Computed values

Al2CuPt in I-4m2, #119
functional: r2SCAN+rVV10
density of electronic states g(E) within roughly 0.2 eV on either side of the Fermi level: 0.214 states/eV per atom
average band velocity magnitude at EF: 8.631 10⁵ m/s
orientationally averaged unscreened plasma frequency: 6.127 eV
basal-plane Drude plasma energy ħω_p: 6.747 eV
Drude plasma energy ħω_p along the c axis: 4.643 eV
direction-averaged ρλ: 14.42 10⁻¹⁶ Ω m²

Au2Bi2CsK2Rb in Pm, #6
functional: r2SCAN
conduction-band effective mass: 0.27 m0

Ag2CdCl6Pb in R3, #146
functional: PBEsol
remark: doubtful
directionally averaged hole effective mass (harmonic mean): 1.452 m0

CdHgMgTe3 in P3m1, #156
functional: HSE06@PBE
computed minimum direct energy gap: 1.079 eV

F2IK in P6_3/mmc, #194, +3% biaxial strain in the (10-10) plane
functional: LDA
computed minimum direct energy gap: 1.422 eV

Cu2MnSeSnTe3 in Cm, #8, on the lattice of MgCu2SnTe3Se
functional: PBEsol
density of electronic states g(E) within roughly 0.2 eV on either side of the Fermi level: 0.278 states/eV per atom
spin polarization ratio near the Fermi energy: 3.80 %
highest spin moment of any atom: 4.026 Bohr magnetons

GeSc2Se4 in C2/m, #12
functional: revPBE0
computed Eg: 1.52 eV

BaO3Pd in P6_3mc, #186
functional: r2SCAN
G_VRH: 26.64 GPa
modulus of elasticity (Hill average): 70.90 GPa
c11: 124.7 GPa
c12: 43.97 GPa
c13: 25.42 GPa
c33: 196.1 GPa

CaCo2O6 in P-31m, #162
functional: TASK
density of electronic states g(E) within roughly 0.2 eV on either side of the Fermi level: 0.532 states/eV per atom
spin polarization ratio near the Fermi energy: -100 %
highest spin moment of any atom: 1.227 Bohr magnetons

AlGaNa2S4 in I-42m, #121
functional: WC
heat of formation: -1.08 eV atom⁻¹

RbAuS in Cmcm
functional: HSE06
computed Eg: 2.91 eV

Hf2PtSe8Sn in P2/m, #10, +1.2% uniaxial strain along [100]
functional: SCAN+rVV10
density of electronic states g(E) within roughly 0.4 eV on either side of the Fermi level: 0.219 states/eV per atom

Cr2NiO6Sn in R3, #146
functional: r2SCAN
net magnetic moment μ: 0.40 Bohr magnetons per atom

CuCdAlS3 in Cm
functional: HSE06
computed Eg: 1.96 eV

Al2GaN4Sc in P2/m, #10
functional: MACE-MPA-0+D3(BJ) (machine-learned potential)
heat of formation: -1.23 eV atom⁻¹

ScZr in Pmma, #51, 3 + 3 superlattice
functional: r2SCAN
mean Sc–neighbor distance (12 nearest neighbors): 3.267 Å

Cu2KNaSeTe in C2/m, #12
functional: r2SCAN+D3(BJ)
conduction-band effective mass: 0.13 m0

Mo2NiPt in Pmmm, #47
functional: PBEsol
lowest zone-center optical phonon frequency (negative if imaginary): 125.4 cm⁻¹
electron-phonon coupling constant λ: 0.435
300 K electron mean free path: 6.829 nm

Ge5SSeTe3 in Cm, #8, +1% biaxial strain in the (001) plane
functional: HSE06
computed Eg: 0.73 eV

CuInPdY in F-43m, #216, on the lattice of YPtPdIn
functional: LDA
density of electronic states g(E) within roughly 0.2 eV on either side of the Fermi level: 0.582 states/eV per atom
average band velocity magnitude at EF: 5.533 10⁵ m/s

O6TeW in R-3, #148
functional: PBEsol
remark: without LO-TO splitting
ω_max(Γ): 944 cm⁻¹

AgCdCuGeS4 in I-4, #82
functional: HSE06
computed minimum direct energy gap: 1.506 eV

hcp elemental iron, +0.75% biaxial strain in the (11-20) plane
functional: LDA
remark: without LO-TO splitting
ω_max(Γ): 337 cm⁻¹

As6Ga4In3Sb in Cm, #8
functional: PET-OMat-S (machine-learned potential)
Debye temperature from elastic wave velocities: 261.1 K

IrAgCu2 in P4/mmm, at 2.5 GPa
functional: HSE06
computed Eg: 0.00 eV

Bi2O2Se in I4/mmm, +1% uniaxial strain along [100]
functional: PBEsol
total energy per atom referenced to zero strain: 0.680 meV atom⁻¹
stress along the uniaxial loading direction (positive for tension): 1.199 GPa

Mn2Pb2S3Te in Pm, #6
functional: PBEsol
remark: not the ground state
net magnetic moment μ: 1.25 Bohr magnetons per atom

CdMg3Zn in Imm2, #44, at 1.5 GPa
functional: r2SCAN
V/N: 20.2 Å³ per atom

Mn2GaB6 in R-3m
functional: PBEsol
c13: 88.02 GPa
c33: 301.2 GPa
c44: 43.15 GPa
highest spin moment of any atom: 2.328 Bohr magnetons
polycrystalline Poisson's ratio ν (Hill average): 0.312
longitudinal wave velocity of the polycrystalline aggregate: 7.660 km s⁻¹

AgAs2Au3Ba4P2 in Imm2, #44
functional: PBEsol
remark: doubtful: it relaxed to a cell whose proportions differ from the given one's by over 8%
energy relative to the composition-weighted average of Ba2Ag2AsP and Ba2Au2AsP in their P-6m2 forms: 2.046 meV atom⁻¹

NaS2TlZn in C2/m, #12
functional: r2SCAN+SOC
computed Eg: 1.61 eV

Ag2GaGeSr in Imm2, #44
functional: PBEsol
heat of formation: -0.34 eV atom⁻¹